Calculated properties

compound  symmetry  method  result
Na4VO4  P-1  r2SCAN+U  electron density of states mass 0.76 m_e; effective density of conduction states at 300 K 1.6e+19 per cm³; distance to the next conduction band of its spin 0.08 eV; hole mass 30 m_e; hole density of states mass 17 m_e; effective density of valence states at 300 K 1.7e+21 per cm³
Ba8Al3  P-1  DFT (r2SCAN)  nearest neighbours (Ba–Al) 3.51 Å
K3Hg2  Immm  DFT (r2SCAN)  states at Fermi level with spin-orbit coupling 0.72 per eV per atom
Mg2CuAgAs2  Pm  DFT (r2SCAN)  mean Bader charge (Mg) 1.63 e; mean Bader charge (Cu) -0.44 e; mean Bader charge (Ag) -0.63 e; mean Bader charge (As) -1.10 e
ordered Sr0.5Ca0.5  Pmma  DFT (r2SCAN)  volume 49.5 Å³/atom
Ca2P2S6  R-3  r2SCAN+rVV10  calculated band gap 3.05 eV
Mo2Ir3Zn  P4/mmm  DFT (r2SCAN)  colour CIELAB (L*) 83; colour CIELAB (a*) 0.00; colour CIELAB (b*) -1; colour CIELAB (C*) 1
Y3ScRh  C2/m  DFT (r2SCAN)  states at the Fermi level 1.01 per eV per atom